| crystal | symmetry | functional | remark | formation energy [eV per atom] | expt. |
|---|---|---|---|---|---|
| InSe | Pnnm | DFT-LDA | doubtful: it includes the strain energy of another functional's geometry | -0.45 | InSe (phase not stated): formation enthalpy -118 kJ/mol (298.15 K) |
| K3MgCdBiO6 | C2 | GGA-PBEsol | - | -1.55 | - |